DFT results

formula & space group & system & method & remark & substitutional energy [eV] \\
\hline
BaTiV2O8 & P-3m1 & Br substituting for O (1-fold site), 1 in 24 & HSE06 hybrid DFT & doubtful: it includes the strain energy of another functional's geometry & 1.9 \\
BeP$_2$ & C2/c, no. 15 & point defect In$_{P}$ (site 2 of 5), 1 in 32 & mBEEF & doubtful: it includes the strain energy of another functional's geometry & 2.5 \\
Ti$_3$B$_2$ & P4/mbm, no. 127 & point defect Zr$_{Ti}$ (12-fold site), 1 in 18 & TPSS & doubtful: it includes the strain energy of another functional's geometry & 0.8 \\
BaPd$_5$ & P6/mmm, no. 191 & point defect Cs$_{Ba}$, 1 in 6 & r2SCAN meta-GGA & - & 3.1 \\
zinc-blende GaAs & - & point defect Na$_{Ga}$, 1 in 16 & GGA-PBEsol & - & 2.3 \\
SrSn$_2$Te$_3$ & Pmc2$_1$, no. 26 & point defect Ge$_{Sn}$ (6-fold site), 1 in 8 & PET-OMat-S (machine-learned potential) & - & 0.4 \\
SrAl$_4$O$_7$ & C2/c, no. 15 & point defect H$_{O}$ (site 1 of 4), 1 in 28 & GGA-PBEsol & - & 7.0 \\
GaAl$_2$N$_3$ & P4/nmm, no. 129 & point defect P$_{N}$ (next to 5 Al and 1 Ga), 1 in 24 & r2SCAN+D3(BJ) & - & 5.9 \\
SbSeI & P2$_1$/c, no. 14 & point defect Br$_{I}$, 1 in 12 & r2SCAN+D4 & doubtful: it includes the strain energy of another functional's geometry & -0.3 \\
Hf$_3$Ta$_2$S$_3$Se$_7$ & P3m1, no. 156 & point defect F$_{S}$ (site 2 of 3), 1 in 9 & r2SCAN+D3(BJ) & - & -1.5 \\
SnPtGe & F$\bar{4}$3m, no. 216 & point defect As$_{Ge}$, 1 in 8 & HSE06 hybrid DFT & - & 0.4 \\
Sc$_2$MnS$_4$ & C2/m, no. 12 & point defect Cu$_{Mn}$, 1 in 4 & HSE06 hybrid DFT & - & 2.6 \\
MgPd2Ga & Fm-3m & In substituting for Mg, 1 in 8 & r2SCAN meta-GGA & - & 0.8 \\
Fe$_3$Co$_4$NiB$_4$ & Cmm2, no. 35 & point defect Ag$_{Fe}$ (next to 4 B, 8 Co, 1 Fe and 2 Ni), 1 in 9 & GGA-PBEsol & - & 2.5 \\
BeTe & F$\bar{4}$3m, no. 216 & point defect P$_{Te}$, 1 in 27 & vdW-DF-cx & doubtful: it includes the strain energy of another functional's geometry & 0.9 \\
1T-TiS$_2$ & - & point defect Rh$_{Ti}$, 1 in 9 & r2SCAN+rVV10 & - & 3.5 \\